{"formula": "gaseous WHF⁻", "case": "quartet, anion of: fluorohydridotungsten", "xc": "ωB97M-V//ωB97X-D3(BJ)", "remark": "a ground state's spin is unsure", "electronic energy of the sextet relative to the quartet [eV]": 0.23}
{"formula": "gaseous NbF⁻", "case": "quartet, anion of: niobium monofluoride", "xc": "PBE0-D3(BJ)//ωB97X-D3(BJ)", "remark": "a ground state's spin is unsure", "electronic energy of the sextet relative to the quartet [eV]": 0.00}
{"formula": "gaseous Mo(CO)(NH3)⁻", "case": "quartet, anion of: ammine(carbonyl)molybdenum", "xc": "r2SCAN-D4//ωB97X-D3(BJ)", "electronic energy of the sextet relative to the quartet [eV]": 0.22}
{"formula": "gaseous W(NMe2)", "case": "name: (dimethylamido)tungsten", "xc": "r2SCAN-D4//ωB97X-D3(BJ)", "electronic energy of the sextet relative to the quartet [eV]": 0.04}
{"formula": "gaseous VI⁻", "case": "quartet, anion of: vanadium monoiodide", "xc": "r2SCAN-D4//ωB97X-D3(BJ)", "remark": "a ground state's spin is unsure", "electronic energy of the sextet relative to the quartet [eV]": -0.22}
{"formula": "gaseous RuS⁻", "case": "quartet, anion of: ruthenium monosulfide", "xc": "ωB97M-V//ωB97X-D3(BJ)", "electronic energy of the sextet relative to the quartet [eV]": 0.42}